DFT results

Compound & Symmetry & Method & Result \\
\hline
FeCr$_2$O$_{10}$N & C2/m & r2SCAN+U+rVV10 & number of electrons in occupied 3d states per Fe atom 5.6; centroid of the occupied Fe 3d PDOS (E$_{VBM}$ = 0) -5.65 eV; number of electrons in occupied 3d states per Cr atom 3.9; centroid of the occupied Cr 3d PDOS (E$_{VBM}$ = 0) -3.76 eV; number of electrons in occupied 2p states per N atom 2.2; centroid of the occupied N 2p PDOS (E$_{VBM}$ = 0) -11.42 eV \\
Sn$_2$AgPd$_8$ & Immm & r²SCAN & number of electrons in occupied 4d states per Pd atom 9.4; Pd 4d-band center vs. E$_F$ (occupied states) -2.58 eV; number of electrons in occupied 4d states per Ag atom 9.8; Ag 4d-band center vs. E$_F$ (occupied states) -4.30 eV; number of electrons in occupied 5s states per Sn atom 1.3; Sn 5s-band center vs. E$_F$ (occupied states) -8.18 eV \\
GaZn$_2$Y & Amm2 & r²SCAN & number of electrons in occupied 4p states per Ga atom 2.8; Ga 4p-band center vs. E$_F$ (occupied states) -3.01 eV \\
Gd$_2$H$_4$Se & R-3m & r²SCAN & number of electrons in occupied 5d states per Gd atom 1.9; centroid of the occupied Gd 5d PDOS (E$_{VBM}$ = 0) -3.33 eV; number of electrons in occupied 4f states per Gd atom 7.1; centroid of the occupied Gd 4f PDOS (E$_{VBM}$ = 0) -4.81 eV; number of electrons in occupied 1s states per H atom 1.2; centroid of the occupied H 1s PDOS (E$_{VBM}$ = 0) -3.57 eV \\
GaNb$_4$Ge & P4/mcc & r²SCAN & number of electrons in occupied 4s states per Ge atom 1.2; Ge 4s-band center vs. E$_F$ (occupied states) -9.84 eV; number of electrons in occupied 4p states per Ge atom 2.8; Ge 4p-band center vs. E$_F$ (occupied states) -3.94 eV \\
AgLa$_3$O$_6$ & P2/m & r²SCAN & number of electrons in occupied 4d states per Ag atom 9.0; centroid of the occupied Ag 4d PDOS (E$_{VBM}$ = 0) -4.21 eV; number of electrons in occupied 5d states per La atom 1.2; centroid of the occupied La 5d PDOS (E$_{VBM}$ = 0) -1.98 eV; number of electrons in occupied 4f states per La atom 0.2; centroid of the occupied La 4f PDOS (E$_{VBM}$ = 0) -1.06 eV \\
Zn2Ga5Al5 & C2/m & r²SCAN & number of electrons in occupied 3d states per Zn atom 9.9; Zn 3d-band center vs. E$_F$ (occupied states) -7.87 eV; number of electrons in occupied 4s states per Ga atom 1.2; Ga 4s-band center vs. E$_F$ (occupied states) -5.78 eV; number of electrons in occupied 4p states per Ga atom 2.0; Ga 4p-band center vs. E$_F$ (occupied states) -4.10 eV \\
Y2Ag7Al3 & P2/m & r²SCAN & number of electrons in occupied 4d states per Y atom 2.0; Y 4d-band center vs. E$_F$ (occupied states) -2.12 eV; number of electrons in occupied 4d states per Ag atom 9.8; Ag 4d-band center vs. E$_F$ (occupied states) -5.36 eV; number of electrons in occupied 3p states per Al atom 2.7; Al 3p-band center vs. E$_F$ (occupied states) -3.07 eV \\
KPdF5 & C2/c & r²SCAN & number of electrons in occupied 3p states per K atom 6.0; centroid of the occupied K 3p PDOS (E$_{VBM}$ = 0) -9.57 eV; number of electrons in occupied 4d states per Pd atom 7.5; centroid of the occupied Pd 4d PDOS (E$_{VBM}$ = 0) -3.51 eV; number of electrons in occupied 2p states per F atom 5.5; centroid of the occupied F 2p PDOS (E$_{VBM}$ = 0) -2.53 eV \\
Bi$_4$Pd$_6$Sr & P-6m2 & r²SCAN & number of electrons in occupied 4d states per Pd atom 9.4; Pd 4d-band center vs. E$_F$ (occupied states) -2.91 eV; number of electrons in occupied 6s states per Bi atom 1.7; Bi 6s-band center vs. E$_F$ (occupied states) -11.44 eV; number of electrons in occupied 6p states per Bi atom 3.4; Bi 6p-band center vs. E$_F$ (occupied states) -3.48 eV \\
NaCo(CO3)2 & R-3 & r2SCAN+U & number of electrons in occupied 3d states per Co atom 7.1; centroid of the occupied Co 3d PDOS (E$_{VBM}$ = 0) -2.20 eV; number of electrons in occupied 2p states per C atom 1.4; centroid of the occupied C 2p PDOS (E$_{VBM}$ = 0) -6.21 eV; number of electrons in occupied 2p states per O atom 4.8; centroid of the occupied O 2p PDOS (E$_{VBM}$ = 0) -3.39 eV \\
PdCu5Au2 & I4/mmm & r²SCAN & number of electrons in occupied 4d states per Pd atom 9.5; Pd 4d-band center vs. E$_F$ (occupied states) -2.93 eV; number of electrons in occupied 3d states per Cu atom 9.8; Cu 3d-band center vs. E$_F$ (occupied states) -2.55 eV; number of electrons in occupied 5d states per Au atom 9.7; Au 5d-band center vs. E$_F$ (occupied states) -5.04 eV \\
AgPdBaGe$_2$ & I-4m2 & r²SCAN & number of electrons in occupied 5p states per Ba atom 6.0; Ba 5p-band center vs. E$_F$ (occupied states) -13.20 eV; number of electrons in occupied 4d states per Pd atom 9.4; Pd 4d-band center vs. E$_F$ (occupied states) -2.85 eV; number of electrons in occupied 4d states per Ag atom 9.8; Ag 4d-band center vs. E$_F$ (occupied states) -5.13 eV \\
Ga$_3$OsSc$_4$ & P4/mmm & r²SCAN & number of electrons in occupied 3d states per Sc atom 1.9; Sc 3d-band center vs. E$_F$ (occupied states) -2.01 eV; number of electrons in occupied 5d states per Os atom 7.1; Os 5d-band center vs. E$_F$ (occupied states) -2.25 eV; number of electrons in occupied 4s states per Ga atom 1.2; Ga 4s-band center vs. E$_F$ (occupied states) -6.64 eV \\
Sc3Pd12Sb & P4/mmm & r²SCAN & number of electrons in occupied 3d states per Sc atom 1.7; Sc 3d-band center vs. E$_F$ (occupied states) -2.59 eV; number of electrons in occupied 4d states per Pd atom 9.3; Pd 4d-band center vs. E$_F$ (occupied states) -2.78 eV; number of electrons in occupied 5s states per Sb atom 1.6; Sb 5s-band center vs. E$_F$ (occupied states) -9.87 eV \\
Ca$_2$N$_2$Br & C2/c & r²SCAN & number of electrons in occupied 2p states per N atom 4.0; N 2p-band center vs. E$_F$ (occupied states) -4.62 eV; number of electrons in occupied 4p states per Br atom 5.7; Br 4p-band center vs. E$_F$ (occupied states) -5.04 eV \\
Ru$_2$La$_3$Ge$_7$ & Cmmm & r²SCAN & number of electrons in occupied 5d states per La atom 2.2; La 5d-band center vs. E$_F$ (occupied states) -2.72 eV; number of electrons in occupied 4f states per La atom 0.2; La 4f-band center vs. E$_F$ (occupied states) -1.64 eV; number of electrons in occupied 4d states per Ru atom 7.4; Ru 4d-band center vs. E$_F$ (occupied states) -2.58 eV \\
Zn$_{10}$Cu$_2$Mg & Fmmm & r²SCAN & number of electrons in occupied 3d states per Cu atom 9.8; Cu 3d-band center vs. E$_F$ (occupied states) -3.70 eV; number of electrons in occupied 3d states per Zn atom 10; Zn 3d-band center vs. E$_F$ (occupied states) -7.97 eV \\
GaZn$_2$Au$_4$Mg & R-3m & r²SCAN & number of electrons in occupied 4p states per Ga atom 2.8; Ga 4p-band center vs. E$_F$ (occupied states) -4.40 eV \\
C$_{11}$H$_{16}$O$_2$ & P2$_1$ & r2SCAN+rVV10 & number of electrons in occupied 2p states per C atom 2.9; centroid of the occupied C 2p PDOS (E$_{VBM}$ = 0) -4.61 eV; number of electrons in occupied 1s states per H atom 0.7; centroid of the occupied H 1s PDOS (E$_{VBM}$ = 0) -4.90 eV; number of electrons in occupied 2p states per O atom 4.6; centroid of the occupied O 2p PDOS (E$_{VBM}$ = 0) -3.21 eV \\
CdZn4Se5 & P3m1 & r²SCAN & number of electrons in occupied 4d states per Cd atom 10; centroid of the occupied Cd 4d PDOS (E$_{VBM}$ = 0) -8.15 eV; number of electrons in occupied 3d states per Zn atom 10; centroid of the occupied Zn 3d PDOS (E$_{VBM}$ = 0) -6.67 eV; number of electrons in occupied 4p states per Se atom 5.2; centroid of the occupied Se 4p PDOS (E$_{VBM}$ = 0) -2.63 eV \\
Ir$_2$MgY$_2$ & Immm & r²SCAN & number of electrons in occupied 4d states per Y atom 2.1; Y 4d-band center vs. E$_F$ (occupied states) -2.59 eV; number of electrons in occupied 5d states per Ir atom 8.3; Ir 5d-band center vs. E$_F$ (occupied states) -2.57 eV \\
Mn3NpO6F2 & C2/m & r2SCAN+U & number of electrons in occupied 3d states per Mn atom 4.9; centroid of the occupied Mn 3d PDOS (E$_{VBM}$ = 0) -3.63 eV; number of electrons in occupied 6d states per Np atom 1.6; centroid of the occupied Np 6d PDOS (E$_{VBM}$ = 0) -4.99 eV; number of electrons in occupied 5f states per Np atom 3.6; centroid of the occupied Np 5f PDOS (E$_{VBM}$ = 0) -2.64 eV \\
VNbB$_3$ & Cmcm & r²SCAN & number of electrons in occupied 4d states per Nb atom 4.1; Nb 4d-band center vs. E$_F$ (occupied states) -4.57 eV; number of electrons in occupied 3d states per V atom 3.9; V 3d-band center vs. E$_F$ (occupied states) -2.53 eV; number of electrons in occupied 2p states per B atom 2.5; B 2p-band center vs. E$_F$ (occupied states) -5.50 eV \\